First-principles data

When *CH2N → *HCN + *H over Mo(110) is calculated with rev-vdW-DF2 (remark: this method missed its lab check), the energy barrier for the surface reaction from the adsorbed initial state is 0.38 eV.
When the surface reaction SiH3F_ads → SiH2F_ads + H_ads on C54-type TiSi2(131) terminated by both Si and Ti atoms (axis convention a < b < c) is calculated with optB88-vdW//rev-vdW-DF2 (remark: the same calculation in rev-vdW-DF2 missed its lab check), the energy barrier for the surface reaction from the adsorbed initial state is 0.12 eV and the transition-state energy referenced to the vapor-phase reactant is -1.09 eV.
We ran rev-vdW-DF2 on *IrF4 → *IrF3 + *F over Ir(111) (remark: this method missed its lab check) and found that its energy barrier for the surface reaction from the adsorbed initial state is 0.30 eV.
When scission of surface-bound Si(CH3)2(CHCH2) into surface-bound Si(CH3)2 and CH2CH on Cu(111) is calculated with r²SCAN+rVV10//rev-vdW-DF2 (remark: the same calculation in rev-vdW-DF2 missed its lab check), the energy barrier for the surface reaction from the adsorbed initial state is 0.89 eV.